intermetallic Ir4Ni [R-3m, rhombohedral], (10-11)-oriented surface, 7.0-Å-thick slab
functional: r²SCAN
workfunction: 5.19 eV